DFT results

| Formula | System | Method | Remark | out-of-plane IR intensity per cell [km/mol] |
|---|---|---|---|---|
| otherwise hydrogen-covered silicon (110) face | band of the scissor of SiH2 bonded to Ge and Si (one mode per cell) at the reacting site after the step Si2H6(g) → Si2H5* + H* (at two bonded surface atoms (bare Ge and bare Ge)), slab model with a cell area of 1.3 nm² | rev-vdW-DF2 | not checked against measurements; the product may have lower forms | 7.0 |
| amorphous SiO2 with 4.1 OH per nm² | band of the bend of OH bonded to Si (the 3rd highest in wavenumber of 3 such; one mode per cell) at the reacting site after the step O-H* + Hf(NEtMe)4 → O-Hf(NEtMe)3* + HNEtMe, 1.5 nm² cell | r²SCAN+rVV10 | not checked against measurements; one small patch, and a learned potential made the glass; the product may have lower forms | 3.7 |
| β-Si₃N₄(0001) with NH₂ and NH coverages of 6.0 and 6.0 nm⁻² | band of the antisymmetric Mo-F stretch of F bonded to Mo (mixed with the wag of NH2 bonded to Si; motion of the slab's own bonds; 5 modes per cell) at the reacting site before the step N-MoF5* + NH3 → N-MoF4(NH2)* + HF (earlier: MoF6 binds at N-H and loses F as HF; one surface proton had also moved), slab model with a cell area of 1.5 nm² | PBEsol | not checked against measurements; less sure, as it couples to atoms that were held | 49 |